Calculated properties

- NiAl2 in Fm-3m, #225: HSE06 hybrid DFT calculated band-gap energy 0.00 eV
- Sr3Au2Sn in P4/mmm, #123, (110)-oriented surface, 5.4 Å film: HSE06 hybrid DFT calculated band-gap energy 0.00 eV
- ordered Mg0.4Zn0.6S in C2, #5: HSE06 hybrid DFT calculated band-gap energy 3.75 eV
- BaAsF in Cmcm, #63, (100)-oriented surface, 8.9 Å film: r2SCAN meta-GGA calculated band-gap energy 0.00 eV
- Ca4Ga2Al in R-3m, #166: WC calculated band-gap energy 0.00 eV
- GdTe3 in Cmcm, #63: HSE06+D3(BJ) calculated band-gap energy 0.00 eV
- CoNiAs in F-43m: HSE06 hybrid DFT calculated band-gap energy 0.00 eV
- IrCu in Pmmn, #59: TM calculated band-gap energy 0.00 eV
- Y6S3Te5Se in Cm, #8: GW (G0W0 from r2SCAN) calculated band-gap energy 2.25 eV
- Ir3Sn4 in R-3m: HSE06 hybrid DFT calculated band-gap energy 0.00 eV
- CaCu6Ge2 in P4/mmm: N12 calculated band-gap energy 0.00 eV
- Ti4Fe2As3 in Amm2, #38, (010)-oriented surface, 11.1 Å film: PBEsol+DMFT calculated band-gap energy 0.00 eV
- La2PtAs2 in P63/mmc: GAM calculated band-gap energy 0.00 eV
- MnFeGe in Pnma, #62, (100)-oriented surface, 12.8 Å film: HISS calculated band-gap energy 0.00 eV
- Ba5BiSbO2 in Cm, #8: DD-r2SCANH calculated band-gap energy 1.75 eV
- AsPSe3 in C2/m: HSE06+D3 calculated band-gap energy 1.27 eV
- KP in P212121, (100) surface, 15.0 Å film: HSE06 hybrid DFT (remark: doubtful: the gap is so narrow that the bands may be crossed or inverted) calculated band-gap energy 0.02 eV
- Na2AgPO4 in I-42m, #121: HSEsol calculated band-gap energy 3.26 eV
- Sr5N2S2 in C2/m, #12: r2SCAN meta-GGA calculated band-gap energy 1.13 eV
- MgAgCu2, (100) film, about 10 Å thick ({110} on the underlying tetragonal axes): HSE06 hybrid DFT calculated band-gap energy 0.00 eV
- wurtzite-derived BeSiN2: HSE12s calculated band-gap energy 6.67 eV
- B1 ZrN, (001)-oriented surface, 11.4 Å film: DFT-LDA calculated band-gap energy 0.00 eV; vs experiment: bulk ZrN (NaCl type, Fm-3m): band gap = 0 eV (a metal, no gap)
- Co2Pt, (110) film, about 7 Å thick ({100} on the underlying cubic axes), with Rh for the outermost Co: DFT (PBEsol) calculated band-gap energy 0.00 eV
- LaRhGa3 in I4mm, #107, (100)-oriented surface, 6.4 Å film: r2SCAN meta-GGA calculated band-gap energy 0.00 eV